Calculated properties

InGa3Al2P6 (indium gallium aluminum phosphide) (P1, #1); r2SCAN (remark: doubtful); electron effective mass m* 0.36 m₀
ordered GaAs0.8Sb0.2 (R3m, #160); PBE; average volume per atom 25.0 Å³ per atom